Computed values

When DyBiSbAsSe6 [P21/m] is calculated with r2SCAN+rVV10, the volume is 26 Å³ per atom.

We ran r2SCAN+rVV10 on Hf2O3Se [P21] and found that its volume is 15 Å³ per atom.

We ran r2SCAN's bands fitted to HSE06's (with spin-orbit coupling) on CdTe$_{2}$ [Pa-3, no. 205] (temperature: 900, bands: hse06, carriers: electrons, doping: 19) and found that its HSE06+SOC band gap of the bands used is 0.97 eV.

We ran r2SCAN+rVV10 on InSi$_{2}$P [Pmn2$_{1}$, no. 31] and found that its crystallographic density D$_{x}$ is 3.73 g/cc, its decomposition energy (negative if stable) is 42 meV atom⁻¹ and its cohesive energy of the solid is 4.09 eV atom⁻¹.

When Rb$_{2}$CdGeTe$_{4}$ [I-42m, no. 121] is calculated with r2SCAN+rVV10, the bulk modulus K is 21 GPa.

We ran Boltzmann equation in the hybrid HSE06 on CuBeF$_{4}$ [C2/c, no. 15] (temperature: 300) (remark: without scattering by spins) and found that its orientationally averaged κ$_{ph}$ at T = 300 K from the BTE with HSE06 force constants is 3.14 W/mK, its smallest eigenvalue of the HSE06 κ$_{l}$ tensor at 300 K is 1.26 W/mK and its ratio of the largest to the smallest principal lattice thermal conductivity at 300 K calculated with the HSE06 hybrid functional is 3.8.

We ran r2SCAN+rVV10 on RbAgSe2 [P4/mbm] and found that its formation energy per atom is -0.6 eV atom⁻¹.

When Zn$_{3}$P$_{2}$ (zinc phosphide) [P4$_{2}$/nmc, no. 137] (temperature: 300) is calculated with Boltzmann equation in PET-MAD, on a structure that the potential relaxed and DFT didn't, the coherence fraction κ$_{C}$/κ$_{L}$ at 300 K (MLIP, BTE) is 54.16 %, the 4ph share of the total scattering rate of heat-carrying phonons at 300 K (phonon BTE with an ML potential) is 21.5 %, the Λ$_{50}$ at 300 K (phonon BTE, MLIP) is 1.4 nm, the κ$_{lat}$ (a axis, 300 K, MLIP-BTE) is 0.85 W/mK, the κ$_{lat}$ along the b axis at 300 K from the phonon Boltzmann equation with a machine-learned potential is 0.85 W/mK and the lattice contribution to the c-axis thermal conductivity at 300 K from Boltzmann transport theory with a machine learning potential (MLP) is 0.64 W/mK.

When CuAuGa$_{2}$Te$_{4}$ [I-4, no. 82] (temperature: 300) is calculated with Boltzmann equation in r2SCAN, the average lattice thermal conductivity at 300 K from the Boltzmann transport equation with r2SCAN is 1.55 W/mK, the smallest eigenvalue of the κ$_{L}$ tensor at 300 K (r2SCAN-BTE) is 1.39 W/mK, the κ$_{L}$,max/κ$_{L}$,min at 300 K (r2SCAN, BTE) is 1.18, the r2SCAN BTE mode-averaged phonon linewidth normalized by frequency at 300 K is 3.35 % and the fractional contribution of intermode tunnelling to κ$_{ph}$ at T = 300 K from the phonon Boltzmann equation in r2SCAN is 5.59 %.

When Cs$_{3}$KO [P6$_{3}$/mmc, no. 194] is calculated with DFT (PBEsol), the net magnetic moment μ is 0.0 μ_B/atom.

When Pt$_{2}$ZnGa$_{2}$Ge [Pnma, no. 62] is calculated with revTPSS, the crystallographic density D$_{x}$ is 10.74 g/cc and the electronic density of states at the Fermi level N(E$_{F}$) is 0.38 per eV per atom.

When Mg2PtAuSnSb [R3m] (wavelength: 633, thickness: 10) is calculated with DFT (PBEsol), the minimum plasma energy over polarizations is 5.75 eV, the second-highest principal plasma energy divided by the highest is 1, the R(633 nm) is 31 %, the localised surface plasmon Q factor (−ε$_{1}$/ε$_{2}$) for 633 nm light is 0.05, the CIELAB lightness is 61 and the red–green coordinate a* is 5.

When Re$_{2}$B [C2/m, no. 12] is calculated with r2SCAN meta-GGA, the bulk modulus K is 388 GPa.

We ran Boltzmann equation in r2SCAN, with Ba's mass set to 300 on BaSi4O9 [P-6c2] (temperature: 300, mass of: Ba, mass: 300.0) and found that its average lattice thermal conductivity at 300 K (BTE, r2SCAN) with the atomic mass of one element changed is 4.93 W/mK, its largest principal value of the r2SCAN BTE lattice thermal conductivity tensor at 300 K with the mass of one element artificially altered is 8.41 W/mK, its lowest directional κ$_{L}$ at 300 K (r2SCAN, phonon BTE, mass of one element altered) is 3.19 W/mK, its lattice thermal conductivity anisotropy κ$_{max}$/κ$_{min}$ at 300 K with one element's mass changed (BTE, r2SCAN) is 2.63, its orientationally averaged lattice thermal conductivity κ$_{l}$ at 300 K with monoisotopic elements and mass substitution on one species (Peierls–Boltzmann equation, r2SCAN) is 5.04 W/mK and its average frequency-normalised phonon broadening at 300 K from Boltzmann transport in r2SCAN with a modified mass for one element is 1.43 %.

We ran r2SCAN, quasi-harmonic to first order on TaNiGa [F-43m, no. 216] and found that its α$_{V}$/3 at 300 K (r2SCAN) is 6.8 ppm/K, its mean α$_{L}$ (r²SCAN, 300–1000 K) is 7.2 ppm/K, its average Grüneisen parameter at 300 K (r2SCAN) is 1.49 and its constant-volume thermal pressure coefficient at 300 K from the r2SCAN functional is 3.69 MPa/K.

When Mn$_{2}$AlHfSiN$_{5}$ [P2$_{1}$, no. 4] (temperature: 300, grain: 20) is calculated with Boltzmann equation in PET-OMat, on a structure that the potential relaxed and DFT didn't, the average phonon linewidth-to-frequency ratio at 300 K from the Boltzmann transport equation with a machine-learned interatomic potential is 0.93 %, the coherence fraction κ$_{C}$/κ$_{L}$ at 300 K (MLIP, BTE) is 1.20 %, the 4ph share of the total scattering rate of heat-carrying phonons at 300 K (phonon BTE with an ML potential) is 5.2 % and the Λ$_{50}$ at 300 K (phonon BTE, MLIP) is 115.4 nm.

When Bi(IO$_{3}$)(SO$_{4}$) (bismuth iodate sulfate) [P2$_{1}$/c, no. 14] is calculated with a learned potential, harmonic, on a structure that the potential relaxed and DFT didn't, the lowest Γ-point optical phonon frequency from a machine-learned potential (negative if imaginary) is 44 cm-1, the ML-potential frequency of the top Gamma-point phonon excluding the LO shift is 1193 cm-1, the lowest vibrational wavenumber among modes that double the unit cell (machine-learned force field, negative when imaginary) is 28 cm-1, the MLIP minimum phonon frequency ω$_{min}$ (negative if imaginary, otherwise 0) is 0 cm-1, the upper limit of the phonon spectrum predicted by an ML potential is 1251 cm-1 and the first moment of the normalised phonon DOS from a machine-learned potential is 429 cm-1.

We ran r2SCAN meta-GGA on NbBeB [P6$_{3}$/mmc, no. 194] (spin-orbit: if heavy) and found that its line resistivity at 8 nm linewidth and 300 K (square cross-section, r2SCAN with any spin-orbit coupling correction) is 45.7 μΩ-cm.

We ran r2SCAN+rVV10 on BaBi$_{2}$O$_{4}$ [C2/c, no. 15] and found that its net magnetic moment μ is 0.0 μ_B/atom.

When the (10-12) surface of U2Mo [P6/mmm] is calculated with DFT-LDA, the E$_{surf}$ is 2.6 J/m2.

We ran HSE06 hybrid DFT on kyanite (Al$_{2}$SiO$_{5}$) and found that its net magnetic moment μ is 0.0 μ_B/atom.

We ran r2SCAN meta-GGA on Ca$_{3}$Ta$_{2}$Nb$_{4}$O$_{12}$ [Pmm2, no. 25] and found that its crystallographic density D$_{x}$ is 6.59 g/cc, its decomposition energy (negative if stable) is 12 meV atom⁻¹ and its cohesive energy of the solid is 6.83 eV atom⁻¹.

When ScInN$_{2}$ [P-6m2, no. 187] (temperature: 300, mass of: Sc, mass: 115.0) is calculated with Boltzmann equation in r2SCAN, with Sc's mass set to 115, the average lattice thermal conductivity at 300 K (BTE, r2SCAN) with the atomic mass of one element changed is 31.35 W/mK, the largest principal value of the r2SCAN BTE lattice thermal conductivity tensor at 300 K with the mass of one element artificially altered is 39.04 W/mK, the lowest directional κ$_{L}$ at 300 K (r2SCAN, phonon BTE, mass of one element altered) is 27.51 W/mK, the lattice thermal conductivity anisotropy κ$_{max}$/κ$_{min}$ at 300 K with one element's mass changed (BTE, r2SCAN) is 1.42, the orientationally averaged lattice thermal conductivity κ$_{l}$ at 300 K with monoisotopic elements and mass substitution on one species (Peierls–Boltzmann equation, r2SCAN) is 31.39 W/mK and the average frequency-normalised phonon broadening at 300 K from Boltzmann transport in r2SCAN with a modified mass for one element is 1.87 %.

We ran r2SCAN+rVV10 on cubic ZrPt$_{3}$(211) and found that its E$_{surf}$ is 2.6 J/m2.

When Se$_{2}$O$_{5}$ (diselenium pentoxide) [P2$_{1}$/c, no. 14] is calculated with the Bethe-Salpeter equation (on r2SCAN's bands), the S$_{1}$ exciton binding energy (BSE) is 1.188 eV, the exciton singlet–triplet splitting is 537.8 meV, the first bright exciton's oscillator strength in its most strongly absorbed polarisation is 2.3 per nm³, the total oscillator strength f$_{tot}$ of the first bright exciton is 0.77 per nm³, the energy spacing from the lowest singlet exciton (S$_{1}$) to the first nondark one is 0.000 meV and the splitting between the lowest singlet and the lowest bright exciton is 0.000 meV.

When a (221) slab of K$_{3}$VO$_{4}$ (tripotassium vanadate) [P2$_{1}$3, no. 198] is calculated with r2SCAN+U (remark: perhaps lowered by a distortion), the E$_{surf}$ is 0.4 J/m2.

When HgBe2Te3 [Fdd2] (temperature: 900, bands: hse06, carriers: holes, doping: 19) is calculated with phonons at Γ and the response to a field (r2SCAN), the ε$_{static}$ as supplied to AMSET is 12.1 and the polar phonon effective energy ħω_eff is 17 meV.

When ScAl$_{2}$B$_{6}$ [P6/mmm, no. 191] is calculated with r2SCAN meta-GGA, the net magnetic moment μ is 0.0 μ_B/atom.

We ran r2SCAN meta-GGA on YAgZnTe$_{3}$ [R3m, no. 160] and found that its volume is 31 Å³ per atom.

When Dy2MgGe2 [P4/mbm] is calculated with DFT (PBEsol), the ρ(300 K) is 41 μΩ-cm.

When Mg9MnO8(AsO4)2 [R-3m] is calculated with r2SCAN+U+rVV10, the formation energy per atom is -2.6 eV atom⁻¹.

When MgHgSi$_{2}$P$_{4}$ [I-4, no. 82] (carriers: both) is calculated with PBEsol, with HSE06's band energies (remark: not converged), the hole mobility μ$_{h}$ along the most favorable axis, calculated with full matrix elements is 66 cm² V⁻¹ s⁻¹ and the ab-plane hole mobility μ$_{h}$ for tetragonal, trigonal or hexagonal symmetry is 65 cm² V⁻¹ s⁻¹.